Computed values

amorphous InGaZnO4 (cooled at 270 K/ps), Zn atom (bonded to 4 O; 2.93 Å from the defect) at interstitial H (charge -1; as H on metal; nearest metals Zn at 1.7 Å, In at 1.8 Å, Zn at 2.9 Å, Ga at 3.2 Å and In at 3.4 Å) by HSE06 on r²SCAN geometries (remark: such values missed their lab check; a learned potential made the glass; usually not the lowest form at this charge; includes a lasting rearrangement of the glass) -> ⁶⁷Zn quadrupolar coupling constant C_Q 13.6 MHz
non-crystalline In–Ga–Zn oxide with [In]:[Ga]:[Zn] = 4:2:3, Zn atom (bonded to 4 O; 2.64 Å from the defect) at interstitial H (charge +1; as a hydroxyl; nearest metals Zn at 2.4 Å, Zn at 2.5 Å, Zn at 2.6 Å, In at 2.8 Å and In at 3.6 Å) by LAK on r²SCAN geometries (remark: such values missed their lab check; a learned potential made the glass; includes a lasting rearrangement of the glass) -> ⁶⁷Zn quadrupolar coupling constant C_Q 18.6 MHz
non-crystalline In–Ga–Zn oxide with [In]:[Ga]:[Zn] = 1:1:4, Zn atom (bonded to 5 O at 2.02 to 2.33 Å), defect-free, melt-quenched sample 1 by r²SCAN with semicore states (remark: such values missed their lab check; a learned potential made the glass) -> ⁶⁷Zn quadrupolar coupling constant C_Q 8.3 MHz
non-crystalline In–Ga–Zn oxide with [In]:[Ga]:[Zn] = 1:3:6, Zn atom (bonded to 4 O; 2.40 Å from the defect) at interstitial H (charge +1; as a hydroxyl; nearest metals Zn at 2.4 Å, Zn at 2.5 Å, Zn at 2.6 Å, Zn at 2.8 Å and Zn at 2.9 Å) by HSE06 on r²SCAN geometries (remark: such values missed their lab check; a learned potential made the glass; includes a lasting rearrangement of the glass) -> ⁶⁷Zn quadrupolar coupling constant C_Q 13.2 MHz